Computed values

At the DFT-r2SCAN level, monoclinic SnGeSb2SeTe4 (Cm) (remark: doubtful: the cell and its end members may not have kept one structure) shows a mixing enthalpy with respect to Cm Ge2Sb2SeTe4 and Cm Sn2Sb2SeTe4 of 8.726 meV per atom.